amorphous In-Ga-Zn oxide (In:Ga:Zn = 3:1:2), O atom (bonded to 1 In and 2 Ga; to 1 In and 3 Ga without the defect; 2.18 Å from the defect) at an O vacancy holding two H (charge 0; as two H on metals; the missing O was bonded to 2 In and 1 Ga; nearest metals In at 1.8 Å, Ga at 2.1 Å, In at 2.4 Å, Ga at 3.1 Å and Zn at 3.4 Å) by r2SCAN (remark: not checked against measurements; a learned potential made the glass; includes a lasting rearrangement of the glass; with the core hole its sign may differ) -> O 1s binding energy shift in the initial-state approximation, relative to the O mean in the pristine film -0.18 eV, O 1s binding energy shift in the initial-state approximation, relative to the same atom without the defect 0.16 eV
InGaZnO₄ (amorphous, quench rate = 270 K/ps), O atom (bonded to 2 Ga and 1 Zn; 2.64 Å from the defect) at an O vacancy holding one H (charge +1; as H on metal; the missing O was bonded to 2 In and 1 Ga; nearest metals Ga at 1.5 Å, In at 2.2 Å, In at 2.7 Å, Ga at 3.5 Å and Ga at 3.6 Å) by r2SCAN (remark: not checked against measurements; a learned potential made the glass; without the cell's charged background, about 0.2 eV higher per unit of positive charge; with the core hole its sign may differ) -> O 1s binding energy shift in the initial-state approximation, relative to the O mean in the pristine film -0.21 eV, O 1s binding energy shift in the initial-state approximation, relative to the same atom without the defect -0.33 eV
amorphous In-Ga mixed oxide with a molar In-to-Ga ratio of 2:1, O atom (bonded to 2 In and 2 Ga; 3.41 Å from the defect) at an O vacancy holding one H (charge +1; as H on metal; the missing O was bonded to 2 In and 1 Ga; nearest metals In at 2.0 Å, In at 2.1 Å, Ga at 2.8 Å, In at 3.1 Å and Ga at 3.2 Å) by r2SCAN (remark: not checked against measurements; a learned potential made the glass; includes a lasting rearrangement of the glass; without the cell's charged background, about 0.2 eV higher per unit of positive charge; with the core hole its sign may differ) -> O 1s binding energy shift in the initial-state approximation, relative to the O mean in the pristine film 0.02 eV, O 1s binding energy shift in the initial-state approximation, relative to the same atom without the defect -0.03 eV
amorphous In-Ga mixed oxide with a molar In-to-Ga ratio of 1:2, O atom (bonded to 1 In and 2 Ga; to 1 In and 3 Ga without the defect; 3.58 Å from the defect) at interstitial H (charge +1; as a hydroxyl; nearest metals Ga at 2.5 Å, Ga at 2.6 Å, In at 2.7 Å, Ga at 2.7 Å and In at 2.9 Å) by r2SCAN (remark: not checked against measurements; a learned potential made the glass; includes a lasting rearrangement of the glass; without the cell's charged background, about 0.2 eV higher per unit of positive charge; with the core hole its sign may differ) -> O 1s binding energy shift in the initial-state approximation, relative to the O mean in the pristine film -0.20 eV, O 1s binding energy shift in the initial-state approximation, relative to the same atom without the defect 0.04 eV
amorphous In-Ga-Zn oxide (In:Ga:Zn = 2:1:1), O atom (bonded to 1 In, 1 Ga and 2 Zn; 2.73 Å from the defect) at an O vacancy holding one H (charge -1; as H on metal; the missing O was bonded to 3 In and 1 Zn; nearest metals In at 2.0 Å, In at 2.1 Å, Zn at 2.3 Å, In at 2.5 Å and Zn at 3.3 Å) by r2SCAN (remark: not checked against measurements; a learned potential made the glass; it may ionize in a larger cell; metals trap two of the electrons, and in HSE06 such forms are almost never as stable as charge +1; includes a lasting rearrangement of the glass; without the cell's charged background, about 0.2 eV higher per unit of positive charge; with the core hole its sign may differ) -> O 1s binding energy shift in the initial-state approximation, relative to the O mean in the pristine film 0.00 eV, O 1s binding energy shift in the initial-state approximation, relative to the same atom without the defect -0.35 eV
In-Ga-Zn oxide (amorphous, 2:3:1 metal atomic ratio), O atom (bonded to 1 In, 1 Ga and 1 Zn; 2.78 Å from the defect) at an O vacancy holding two H (charge 0; as two H on metals; the missing O was bonded to 2 In, 1 Ga and 1 Zn; nearest metals In at 1.8 Å, Ga at 2.1 Å, Zn at 2.4 Å, In at 2.4 Å and In at 3.4 Å) by r2SCAN (remark: not checked against measurements; a learned potential made the glass; with the core hole its sign may differ) -> O 1s binding energy shift in the initial-state approximation, relative to the O mean in the pristine film -0.16 eV, O 1s binding energy shift in the initial-state approximation, relative to the same atom without the defect -0.18 eV
a-In₂O₃, O atom (bonded to 3 In; 2.46 Å from the defect) at interstitial H (charge -1; as a hydroxyl; nearest metals In at 2.6 Å, In at 2.7 Å, In at 2.7 Å, In at 3.2 Å and In at 3.2 Å) by r2SCAN (remark: not checked against measurements; a learned potential made the glass; it may ionize in a larger cell; metals trap two of the electrons, and in HSE06 such forms are almost never as stable as charge +1; includes a lasting rearrangement of the glass; without the cell's charged background, about 0.2 eV higher per unit of positive charge; with the core hole its sign may differ) -> O 1s binding energy shift in the initial-state approximation, relative to the O mean in the pristine film 0.00 eV, O 1s binding energy shift in the initial-state approximation, relative to the same atom without the defect 0.31 eV
amorphous In-Ga-Zn oxide (In:Ga:Zn = 2:2:1), O atom (bonded to 3 In and 1 Zn; 3.22 Å from the defect) at interstitial H (charge -1; as a hydroxyl; nearest metals Ga at 2.7 Å, In at 2.7 Å, In at 2.8 Å, In at 2.9 Å and In at 3.1 Å) by r2SCAN (remark: not checked against measurements; a learned potential made the glass; metals trap two of the electrons, and in HSE06 such forms are almost never as stable as charge +1; without the cell's charged background, about 0.2 eV higher per unit of positive charge; with the core hole its sign may differ) -> O 1s binding energy shift in the initial-state approximation, relative to the O mean in the pristine film -0.17 eV, O 1s binding energy shift in the initial-state approximation, relative to the same atom without the defect 0.25 eV
In-Ga-Zn oxide (amorphous, 1:3:6 metal atomic ratio), O atom (bonded to 1 Ga and 2 Zn; 3.23 Å from the defect) at an O vacancy holding one H (charge +1; as H on metal; the missing O was bonded to 2 Ga and 2 Zn; nearest metals Ga at 1.9 Å, Zn at 2.1 Å, Zn at 2.5 Å, Ga at 3.0 Å and Zn at 3.1 Å) by r2SCAN (remark: not checked against measurements; a learned potential made the glass; without the cell's charged background, about 0.2 eV higher per unit of positive charge; with the core hole its sign may differ) -> O 1s binding energy shift in the initial-state approximation, relative to the O mean in the pristine film -0.17 eV, O 1s binding energy shift in the initial-state approximation, relative to the same atom without the defect 0.08 eV
amorphous In-Ga-Zn oxide (In:Ga:Zn = 1:4:1), O atom (bonded to 1 In and 2 Ga; 3.67 Å from the defect) at interstitial H (charge -1; as a hydroxyl; nearest metals Ga at 2.4 Å, Zn at 2.6 Å, In at 2.8 Å, In at 2.9 Å and Ga at 3.2 Å) by r2SCAN (remark: not checked against measurements; a learned potential made the glass; metals trap two of the electrons, and in HSE06 such forms are almost never as stable as charge +1; without the cell's charged background, about 0.2 eV higher per unit of positive charge; with the core hole its sign may differ) -> O 1s binding energy shift in the initial-state approximation, relative to the O mean in the pristine film 0.04 eV, O 1s binding energy shift in the initial-state approximation, relative to the same atom without the defect -0.21 eV
In-Ga-Zn oxide (amorphous, 1:3:2 metal atomic ratio), O atom (bonded to 2 Ga and 1 Zn; to 1 Ga and 2 Zn without the defect; 2.02 Å from the defect) at an O vacancy (charge 0; the missing O was bonded to 3 Ga; nearest metals Ga at 1.4 Å, Ga at 1.7 Å, Ga at 1.9 Å, Zn at 3.5 Å and Zn at 3.5 Å) by r2SCAN (remark: not checked against measurements; a learned potential made the glass; with the core hole its sign may differ) -> O 1s binding energy shift in the initial-state approximation, relative to the O mean in the pristine film -0.14 eV, O 1s binding energy shift in the initial-state approximation, relative to the same atom without the defect 0.33 eV
In-Ga-Zn oxide (amorphous, 1:1:4 metal atomic ratio), O atom (bonded to 3 Zn; 3.48 Å from the defect) at an O vacancy (charge 0; the missing O was bonded to 4 Zn; nearest metals Zn at 1.7 Å, Zn at 1.9 Å, Zn at 1.9 Å, Zn at 3.0 Å and In at 3.4 Å) by r2SCAN (remark: not checked against measurements; a learned potential made the glass; with the core hole its sign may differ) -> O 1s binding energy shift in the initial-state approximation, relative to the O mean in the pristine film -0.55 eV, O 1s binding energy shift in the initial-state approximation, relative to the same atom without the defect 0.14 eV
amorphous In-Ga mixed oxide with a molar In-to-Ga ratio of 1:1, O atom (bonded to 2 In and 2 Ga; to 1 In and 2 Ga without the defect; 2.60 Å from the defect) at interstitial H (charge +1; as a hydroxyl; nearest metals In at 2.6 Å, Ga at 2.8 Å, In at 2.8 Å, Ga at 3.0 Å and Ga at 3.0 Å) by r2SCAN (remark: not checked against measurements; a learned potential made the glass; without the cell's charged background, about 0.2 eV higher per unit of positive charge; with the core hole its sign may differ) -> O 1s binding energy shift in the initial-state approximation, relative to the O mean in the pristine film 0.57 eV, O 1s binding energy shift in the initial-state approximation, relative to the same atom without the defect 0.08 eV
amorphous In-Ga mixed oxide with a molar In-to-Ga ratio of 3:1, O atom (bonded to 2 In and 1 Ga; 3.87 Å from the defect) at interstitial H (charge -1; as H on metal; nearest metals In at 1.9 Å, In at 2.0 Å, Ga at 2.8 Å, Ga at 3.2 Å and In at 3.4 Å) by r2SCAN (remark: not checked against measurements; a learned potential made the glass; usually not the lowest form at this charge; without the cell's charged background, about 0.2 eV higher per unit of positive charge; with the core hole its sign may differ) -> O 1s binding energy shift in the initial-state approximation, relative to the O mean in the pristine film -0.14 eV, O 1s binding energy shift in the initial-state approximation, relative to the same atom without the defect -0.05 eV
In-Ga-Zn oxide (amorphous, 1:1:2 metal atomic ratio), O atom (bonded to 4 Zn; 2.49 Å from the defect) at an O vacancy holding two H (charge +2; as one H on metal and a hydroxyl; the missing O was bonded to 1 In and 3 Zn; nearest metals Zn at 2.0 Å, Zn at 2.0 Å, In at 2.1 Å, Zn at 2.4 Å and Zn at 3.6 Å) by r2SCAN (remark: not checked against measurements; a learned potential made the glass; without the cell's charged background, about 0.2 eV higher per unit of positive charge; with the core hole its sign may differ) -> O 1s binding energy shift in the initial-state approximation, relative to the O mean in the pristine film 0.78 eV, O 1s binding energy shift in the initial-state approximation, relative to the same atom without the defect 0.78 eV
amorphous Ga-Zn oxide (Ga:Zn = 2:1), O atom (bonded to 2 Ga and 1 Zn; 3.79 Å from the defect) at an O vacancy holding one H (charge -1; as H on metal; the missing O was bonded to 2 Ga and 1 Zn; nearest metals Ga at 1.4 Å, Zn at 1.5 Å, Ga at 2.1 Å, Zn at 3.1 Å and Ga at 3.3 Å) by r2SCAN (remark: not checked against measurements; a learned potential made the glass; metals trap two of the electrons, and in HSE06 such forms are almost never as stable as charge +1; without the cell's charged background, about 0.2 eV higher per unit of positive charge; with the core hole its sign may differ) -> O 1s binding energy shift in the initial-state approximation, relative to the O mean in the pristine film -0.56 eV, O 1s binding energy shift in the initial-state approximation, relative to the same atom without the defect -0.06 eV